Within DFT (LDA), FePd2Co2Pt4 (space group Cm) is found to have a density of states within about 0.2 eV of the Fermi level of 1.079 states/eV per atom, a spin polarisation near the Fermi level of -40.94 % and a largest spin moment on one atom of 2.988 μB. LaLuCu2Ni2 (space group P-3m1) (at the lattice parameters of LaScCu2Ni2) was studied in OFR2, where its density of states within about 0.2 eV of the Fermi level equals 0.603 states/eV per atom.